At the B1WC level, BiCu2LaO2Se2 (P4mm, No. 99) shows a theoretical widest gap near the Fermi level of 1.032 eV and a theoretical gap between filled and empty levels of 1.032 eV.
At the rev-vdW-DF2 level, neutral Ga on the In site (Ga(In)) (site 2 of 3) in ordered In0.75Ga0.25As (P3m1, No. 156) (32-atom supercell, referenced to the pure elements) (remark: doubtful: it includes the strain energy of another functional's geometry) shows a defect formation energy of -0.27 eV.
At the MACE-MPA-0 (machine-learned potential) level, TiNb2Ge6 (C222) shows a bulk modulus of 166 GPa.
According to PBEsol, Y2Cu2Ga (Immm) has a lowest optical phonon at the zone centre (negative if imaginary) of 109.0 cm⁻¹.